According to r2SCAN, Ca$_2$GaVO$_6$ [P2$_1$/c, #14] has a hole mass (at 7° from c) of 3.1 m_e, a hole mass (at 7° from the normal to the bc plane) of 3.7 m_e and a hole mass (along b) of 3.9 m_e.
According to r²SCAN+U, SrBiFeTiO$_6$ [R3, #146] has a hole mass (in the ab plane) of 3.1 m_e and a hole mass (along c) of 7.9 m_e.
According to r2SCAN, CaCe$_2$S$_2$F$_4$ [I4/mmm, #139] has a hole mass (in the ab plane) of 2.1 m_e.
According to r²SCAN+rVV10, Cs$_2$RbGaBi$_2$ [Ibam, #72] has a hole mass (along c) of 0.79 m_e, a hole mass (along a) of 0.95 m_e and a hole mass (along b) of 1.7 m_e.
At the r2SCAN level, LiAcSbH [P3m1, #156] shows a hole mass (in the ab plane) of 1.0 m_e and a hole mass (along c) of 3.5 m_e.
According to r²SCAN+rVV10, TlSmTe$_2$ [R$\bar{3}$m, #166] has a hole mass (in the ab plane) of 0.25 m_e and a hole mass (along c) of 0.18 m_e.
According to r²SCAN+U, Li$_2$VF$_4$ [Imma, #74] has a hole mass (along c) of 44 m_e.
At the r2SCAN level, RbHTeOF$_4$ [C2/c, #15] shows a hole mass (along b) of 1.7 m_e and a hole mass (along c) of 8.9 m_e.
According to r²SCAN+U, BaFeRhO$_6$ [P312, #149] has a hole mass (in the ab plane) of 13 m_e.
According to r²SCAN+rVV10, C$_{14}$H$_{10}$N$_2$O$_4$S [P$\bar{1}$, #2] has a hole mass (along a) of 2.1 m_e and a hole mass (at 24° from the normal to the ac plane) of 32 m_e.
According to r2SCAN, RaAg6F12 [R-3m] has a hole mass (in the ab plane) of 0.80 m_e and a hole mass (along c) of 34 m_e.
According to r²SCAN+U, MnTiTeO$_6$ [P$\bar{3}$1c, #163] has a hole mass (in the ab plane) of 4.6 m_e and a hole mass (along c) of 7.8 m_e.
According to r²SCAN+rVV10, Rb$_2$PbZn$_2$Se$_4$ [C2/m, #12] has a hole mass (along b) of 0.50 m_e, a hole mass (at 6° from c) of 1.0 m_e and a hole mass (at 6° from the normal to the bc plane) of 8.5 m_e.
At the r²SCAN+rVV10 level, C$_{40}$H$_{24}$N$_6$O$_8$Zn$_2$ [P$\bar{1}$, #2] shows a hole mass (at 21° from the normal to the bc plane) of 2.1 m_e and a hole mass (at 20° from b) of 4.0 m_e.
According to r²SCAN+rVV10, PbGe$_3$Br$_8$ [R$\bar{3}$m, #166] has a hole mass (in the ab plane) of 2.1 m_e and a hole mass (along c) of 1.5 m_e.
According to r²SCAN+rVV10, KCaTaS$_4$ [P2$_1$/m, #11] has a hole mass (along b) of 0.56 m_e, a hole mass (at 20° from a) of 3.9 m_e and a hole mass (at 7° from [101]) of 6.8 m_e.
According to r²SCAN+rVV10, TlYSeS [P63mc] has a hole mass (in the ab plane) of 0.55 m_e and a hole mass (along c) of 0.20 m_e.
At the r2SCAN level, Hg-1212 [P4/mmm, #123] shows a hole mass (in the ab plane) of 0.32 m_e.
At the r2SCAN level, CaBeCl$_4$ [I4$_1$/amd, #141] shows a hole mass (in the ab plane) of 2.5 m_e and a hole mass (along c) of 4.4 m_e.
According to r2SCAN, ZnSbF$_5$ [C2/c, #15] has a hole mass (at 7° from the normal to the bc plane) of 1.1 m_e, a hole mass (at 7° from c) of 4.2 m_e and a hole mass (along b) of 14 m_e.
According to r²SCAN+rVV10, magnesium tetrafluoroborate [C2/m, #12] has a hole mass (along b) of 6.5 m_e and a hole mass (at 39° from the normal to the ab plane) of 7.1 m_e.
According to r²SCAN+rVV10, Ba$_3$PN [P6$_3$/mmc, #194] has a hole mass (in the ab plane) of 0.62 m_e and a hole mass (along c) of 0.23 m_e.
At the r2SCAN level, K$_4$Mg$_2$SnGe [Amm2, #38] shows a hole mass (along b) of 0.69 m_e, a hole mass (along a) of 1.0 m_e and a hole mass (along c) of 4.0 m_e.
At the r²SCAN+U level, CoFe$_2$(PO$_4$)$_3$ [R$\bar{3}$c, #167] shows a hole mass (in the ab plane) of 3.4 m_e and a hole mass (along c) of 7.4 m_e.
According to r2SCAN, Mg$_2$ZnAs$_2$ [Ibam, #72] has a hole mass (along c) of 0.24 m_e, a hole mass (along b) of 0.26 m_e and a hole mass (along a) of 0.79 m_e.
According to r²SCAN+rVV10, TlBeCrTe$_3$ [P2$_1$/m, #11] has a hole mass (along b) of 0.52 m_e, a hole mass (at 9° from [10−1]) of 0.58 m_e and a hole mass (at 8° from [101]) of 1.1 m_e.
At the r²SCAN+rVV10 level, InPO$_3$ [P$\bar{4}$2$_1$c, #114] shows a hole mass (in the ab plane) of 0.89 m_e and a hole mass (along c) of 5.2 m_e.
According to r2SCAN, rhombohedral KSeF6 [R-3m] has a hole mass (in the ab plane) of 24 m_e.
According to r2SCAN, Sr3SiO5 [I4/mcm] has a hole mass (in the ab plane) of 1.3 m_e and a hole mass (along c) of 15 m_e.
At the r²SCAN+U+rVV10 level, Fe$_7$Sb$_{10}$O$_{18}$Br$_8$ [P$\bar{1}$, #2] shows a hole mass (along c) of 8.8 m_e.
According to r²SCAN+rVV10, SrAl2Te4 [P4/nbm] has a hole mass (in the ab plane) of 0.57 m_e and a hole mass (along c) of 0.78 m_e.
According to r²SCAN+rVV10, Rb$_2$AuSbS$_4$ [Pbcm, #57] has a hole mass (along c) of 0.31 m_e, a hole mass (along b) of 9.3 m_e and a hole mass (along a) of 16 m_e.